Computed values

TaRhCoO6 (P42nm)
functional: DFT-HSE06
maximum absolute local magnetic moment on Rh (atomic-sphere integration): 0.53 μ_B

MnSrAsO6 (P312)
functional: DFT-HSE06
maximum absolute local magnetic moment on Mn (atomic-sphere integration): 2.56 μ_B
maximum absolute local magnetic moment on O (atomic-sphere integration): 0.17 μ_B

In2Mn3O8 (P-1)
functional: DFT-HSE06
maximum absolute local magnetic moment on Mn (atomic-sphere integration): 3.32 μ_B

MnCO5 (P1)
functional: DFT-HSE06
maximum absolute local magnetic moment on Mn (atomic-sphere integration): 4.12 μ_B
maximum absolute local magnetic moment on O (atomic-sphere integration): 0.58 μ_B

WVCa2O6 (I4/m)
functional: DFT-HSE06
maximum absolute local magnetic moment on V (atomic-sphere integration): 1.47 μ_B
maximum absolute local magnetic moment on W (atomic-sphere integration): 0.39 μ_B

Zr6BCl14 (Cmce)
functional: DFT-HSE06
maximum absolute local magnetic moment on Zr (atomic-sphere integration): 0.10 μ_B

Ga5InAc3O14 (P321)
functional: DFT-HSE06
maximum absolute local magnetic moment on O (atomic-sphere integration): 0.22 μ_B

AlSrF6 (Fm-3m)
functional: DFT-HSE06
maximum absolute local magnetic moment on F (atomic-sphere integration): 0.17 μ_B

Co4Cu3O12 (Im-3)
functional: DFT-HSE06
maximum absolute local magnetic moment on Co (atomic-sphere integration): 0.94 μ_B

Rb2CaNpO6 (Fm-3m)
functional: DFT-HSE06
maximum absolute local magnetic moment on O (atomic-sphere integration): 0.32 μ_B

Rh2SbO6 (P42/mnm)
functional: DFT-HSE06
maximum absolute local magnetic moment on Rh (atomic-sphere integration): 0.50 μ_B

Na4LiCe3S8 (R-3m)
functional: DFT-HSE06
maximum absolute local magnetic moment on Ce (atomic-sphere integration): 0.98 μ_B

Cr2MnSbO8 (Cmmm)
functional: DFT-HSE06
maximum absolute local magnetic moment on Mn (atomic-sphere integration): 2.66 μ_B
maximum absolute local magnetic moment on Cr (atomic-sphere integration): 2.31 μ_B
maximum absolute local magnetic moment on O (atomic-sphere integration): 0.31 μ_B

ThCr2KO8 (C2)
functional: DFT-HSE06
maximum absolute local magnetic moment on Cr (atomic-sphere integration): 0.77 μ_B

La3Fe2O10 (C2/m)
functional: DFT-HSE06
maximum absolute local magnetic moment on Fe (atomic-sphere integration): 2.65 μ_B
maximum absolute local magnetic moment on O (atomic-sphere integration): 0.56 μ_B

CuAgF3 (P4/mbm)
functional: DFT-HSE06
maximum absolute local magnetic moment on Cu (atomic-sphere integration): 0.86 μ_B

Ba3Fe2RuO9 (P-3m1)
functional: DFT-HSE06
maximum absolute local magnetic moment on Fe (atomic-sphere integration): 4.04 μ_B
maximum absolute local magnetic moment on Ru (atomic-sphere integration): 1.18 μ_B
maximum absolute local magnetic moment on O (atomic-sphere integration): 0.13 μ_B

SrMnSbO6 (P312)
functional: DFT-HSE06
maximum absolute local magnetic moment on Mn (atomic-sphere integration): 2.61 μ_B
maximum absolute local magnetic moment on O (atomic-sphere integration): 0.46 μ_B

CdLi6F12 (R-3)
functional: DFT-HSE06
maximum absolute local magnetic moment on F (atomic-sphere integration): 0.50 μ_B
maximum absolute local magnetic moment on Cd (atomic-sphere integration): 0.17 μ_B

Ag3Li4RbF12 (Im-3)
functional: DFT-HSE06
maximum absolute local magnetic moment on Ag (atomic-sphere integration): 0.47 μ_B

V2LiBr8 (C2/m)
functional: DFT-HSE06
maximum absolute local magnetic moment on V (atomic-sphere integration): 1.75 μ_B

CoBa2SbO6 (C2/m)
functional: DFT-HSE06
maximum absolute local magnetic moment on Co (atomic-sphere integration): 3.07 μ_B
maximum absolute local magnetic moment on O (atomic-sphere integration): 0.15 μ_B

Sr2PdAlO6 (R-3m)
functional: DFT-HSE06
maximum absolute local magnetic moment on O (atomic-sphere integration): 0.37 μ_B
maximum absolute local magnetic moment on Pd (atomic-sphere integration): 0.14 μ_B

MnSrKBr6 (P-31c)
functional: DFT-HSE06
maximum absolute local magnetic moment on Mn (atomic-sphere integration): 4.17 μ_B
maximum absolute local magnetic moment on Br (atomic-sphere integration): 0.13 μ_B

Cr4KO8 (I4/m)
functional: DFT-HSE06
maximum absolute local magnetic moment on Cr (atomic-sphere integration): 2.27 μ_B
maximum absolute local magnetic moment on O (atomic-sphere integration): 0.30 μ_B

cerium(III) oxychloride (P4/nmm)
functional: DFT-HSE06
maximum absolute local magnetic moment on Ce (atomic-sphere integration): 0.94 μ_B

Co4As3S5 (R3)
functional: DFT-HSE06
maximum absolute local magnetic moment on Co (atomic-sphere integration): 0.99 μ_B

Sr2VWO6 (C2/m)
functional: DFT-HSE06
maximum absolute local magnetic moment on V (atomic-sphere integration): 1.51 μ_B
maximum absolute local magnetic moment on W (atomic-sphere integration): 0.35 μ_B

double perovskite FeCoLa2O6 (P21/c)
functional: DFT-HSE06
maximum absolute local magnetic moment on Fe (atomic-sphere integration): 3.98 μ_B
maximum absolute local magnetic moment on Co (atomic-sphere integration): 0.16 μ_B

PtZnBa2O6 (Fm-3m)
functional: DFT-HSE06
maximum absolute local magnetic moment on Pt (atomic-sphere integration): 0.72 μ_B
maximum absolute local magnetic moment on O (atomic-sphere integration): 0.19 μ_B

Cu4RbF8 (C2/m)
functional: DFT-HSE06
maximum absolute local magnetic moment on Cu (atomic-sphere integration): 0.69 μ_B